Within rev-vdW-DF2//r2SCAN+rVV10, the reaction O-[C3H9Si]* + Ir(acac)3 → O-Ir(acac)2* + [C3H9Si]acac (Ir(acac)3 = tris(acetylacetonato)iridium) at a full inhibitor layer of (dimethylamino)trimethylsilane (bound by SiMe3(NMe2) + H* → SiC3H9* + C2H7N; 2.8 per nm²) on amorphous SiO2 with 4.1 OH per 100 Å² of surface (simulation cell cross-section 1.45 nm²) (remark: not checked against measurements; from a constrained structure, not a true saddle; one patch of a glass that a learned potential made; the slab has a lower form) is found to have a transition-state energy relative to the separated reactants of 4.40 eV.